spinel zinc indate in No. 227, +2% uniaxial strain along [111], other dimensions held by DFT (PBE) -> nearest-neighbor distance averaged over all atoms 2.116 Å, shortest O–X distance (X in the first shell) 2.070 Å, longest O–X distance (X = first-shell neighbor) 2.222 Å